DFT results

crystal	symmetry	system	method	remark	result
MgFr$_{2}$H$_{4}$	I4/mmm, #139	-	PBEsol	-	lowest zone-center optical phonon frequency (negative if imaginary) 48.58 cm⁻¹; ε$_{∞}$ (isotropic average) 4.238; n$_{∞}$ (orientational average) 2.059; birefringence n$_{∥}$ − n$_{⊥}$ relative to the optic axis -0.079
CrCu$_{2}$S$_{4}$	I-42m, #121	-	rVV10	doubtful: the gap is so narrow that the bands may be inverted	hole eff. mass (directional harmonic avg.) 0.762 m0
ordered Mo$_{0.5}$W$_{0.5}$O$_{2}$	P4/mmm, #123	-	SevenNet-l3i5 (machine-learned potential)	-	volume 10.9 Å^3/atom
ordered W$_{0.8}$Mo$_{0.2}$	Fmmm, #69	+2.4% uniaxial strain along [010], other dimensions held	r2SCAN	-	electronic density of states near the Fermi level (within about 0.2 eV) 0.442 states/eV per atom; elastic strain energy 13.79 meV per atom; axial stress under uniaxial loading (tensile positive) 11.44 GPa
InGeBi	Cm	-	BEEF-vdW	-	volume 27.9 Å^3/atom
Al$_{4}$Mo	I4/m, #87	-	HSE06	-	volume 15.1 Å^3/atom
chalcopyrite copper gallium telluride	-	+0.75% uniaxial strain along [001]	optB88-vdW	-	elastic strain energy 0.713 meV per atom; axial stress under uniaxial loading (tensile positive) 0.301 GPa
ScFeF$_{6}$	R-3, #148	on the lattice of FeAuF6	LDA	-	magnetic moment per atom 0.62 μB/atom